Calculated properties

Ru (0001), bare, reaction HfCpCl3 → C5H4Cl3Hf* + H* (by C-H scission; HfCpCl3 = trichloro(cyclopentadienyl)hafnium) at a full inhibitor layer of (dimethylamino)trimethylsilane (bound by SiMe3(NMe2) → SiC5H14N* + ½ H2; 1.9 per nm²), surface cell area 1.57 nm²
functional: r2SCAN+rVV10
remark: not checked against measurements; the inhibitors move aside, over an unknown barrier
energy of the adsorbed products relative to the separated reactants: -1.30 eV

amorphous SiO2 of low density, reaction Si-O + H2O → Si-OH + H-O of one molecule with one Si-O bond, at one 1.63 Å bond picked as typical, with the attacked Si bonded to 4 O, and the leaving O to 2 Si at an angle of 127° to the bond
functional: r2SCAN+rVV10
remark: this method missed its lab check on reaction energies; the glass is a bond-switching model; other bonds change too
energy of the product minus that of the free molecule plus the empty glass: 0.33 eV

CH₃CH₂CH₂* → CH₃CH₂CH* + H* on the N-terminated ε-TaN(101̄1) surface
functional: optB88-vdW//rev-vdW-DF2
remark: not checked against measurements
reaction energy with each species adsorbed separately: -0.55 eV

cyclo[CH(SiH₃)CHCHCHCH](ad) → C5H5(ad) + SiH₃(ad) reaction on the Si termination of TiSi(210) (unit cell with b < c < a)
functional: RPBE//rev-vdW-DF2
remark: not checked against measurements
reaction energy with each species adsorbed separately: -0.61 eV

AlH(CH₂CHCH₂)(a) → Al(CH₂CHCH₂)(a) + H(a) on RhAl(110)-Al/Rh
functional: RPBE//rev-vdW-DF2
remark: this method puts whole depositions too far uphill
reaction energy with each species adsorbed separately: -0.06 eV

surface reaction C₂H₄(ads) → CH₂CH(ads) + H(ads) on the Mo/N-terminated (001) plane of β-Mo₂N
functional: rev-vdW-DF2
remark: not checked against measurements
reaction energy with each species adsorbed separately: 0.00 eV

TiF* → Ti* + F* step on silicon-terminated C54-TiSi₂(111)
functional: r2SCAN+rVV10//rev-vdW-DF2
remark: this method puts whole depositions too far uphill
reaction energy with each species adsorbed separately: 0.96 eV

hydrogenated amorphous silicon carbon nitride (SiCN:H) with 39 at.% H (model composition Si₃₆N₂₂C₂₈H₅₄), reaction Si-N + H2O → Si-OH + H-N of one molecule with one Si-N bond, attack at the Si of one SiN4 unit, 1.72 Å bond taken as typical, leaving N shared by 3 Si at 120° and 127° to this bond
functional: r2SCAN+rVV10
remark: this method missed its lab check on reaction energies; the glass is a bond-switching model; other bonds change too; the attacked bond doesn't fully break
energy of the product minus that of the free molecule plus the empty glass: 0.92 eV

elementary step CH₃N(C)CH₂CCH* + * → CH₃N(C)CH₂C* + CH* on Ni(111)
functional: RPBE//rev-vdW-DF2
remark: not checked against measurements
reaction energy with each species adsorbed separately: 0.41 eV

AlH₃I(a) → AlH₂I(a) + H(a) on the Al-terminated (001) face of θ-CuAl₂
functional: optB88-vdW//rev-vdW-DF2
remark: this method puts whole depositions too far uphill
reaction energy with each species adsorbed separately: 0.28 eV

MoO(OH)(a) → MoO(a) + OH(a) at the Si-terminated Mo₃Si(110) surface
functional: RPBE//rev-vdW-DF2
remark: this method puts whole depositions too far uphill
reaction energy with each species adsorbed separately: 0.35 eV

formation of iPr-amd* and SiI₂* from SiI₂N(C(CH₃)(NCH(CH₃)₂))(CH(CH₃)₂)* on the CoSi₂(111) surface terminated by Si atoms, iPr-amd: N,N'-diisopropylacetamidinate
functional: rev-vdW-DF2
remark: not checked against measurements
reaction energy with each species adsorbed separately: -0.17 eV